Crystal	Space group	Case	Functional	Remark	Computed band gap [eV]
monoclinic LaTl5Te4	C2/m, #12	(100)-oriented surface, film thickness 9.9 Å	HSE12	-	2.03
tetragonal CsNaHgTe2	I-4m2, #119	(100)-oriented surface, film thickness 11.9 Å	HISS+SOC	-	1.36
rhombohedral Sr2AuAl	R3m, #160	(11-20)-oriented surface, film thickness 9.0 Å	r2SCAN+SOC	-	0.00
Ti3GaAl2	-	(100) film, about 8 Å thick ({112} on the underlying tetragonal axes)	WC	-	0.00
tetragonal YZrAs	P4/nmm, #129	(100)-oriented surface, film thickness 6.1 Å	DFT-r2SCAN	-	0.00
monoclinic Ba4Mo2SO7	C2/m, #12	-	DFT-HSE06	doubtful: a missing or small moment may come from starting with too little spin, or none	0.00
monoclinic ZrTi2Sn2Se10	C2/m, #12	-	HISS	-	1.00
Sr2MgAu	-	(110) thin film, thickness: approx. 8 Å, indexing: ordered cell, substitution: Pt for outermost Au	DFT-HSE06	-	0.00